Calculated properties

## Mg4Ir7As6 in Im-3m
DFT (r2SCAN) results
temperature coefficient of resistivity at room temperature: 0.35 % per K
electrical resistivity at 77 K: 18 μΩ·cm
8 nm wire resistivity at room temperature along the best of three axes: 120 μΩ·cm
current-weighted average electron MFP ⟨ℓ⟩ at room temperature: 2.9 nm
τ_Drude (300 K): 6.8 fs
Wiedemann–Franz electronic thermal conductivity at room temperature: 7.4 W/mK

## HoWO4Cl in C2/m, electron carriers
r2SCAN + SOC results
max. power factor/τ (T = 300 K): 4.8 ×10¹⁰ W/(m K² s)
max. power factor/τ (T = 600 K): 11 ×10¹⁰ W/(m K² s)
max. power factor/τ (T = 900 K): 16 ×10¹⁰ W/(m K² s)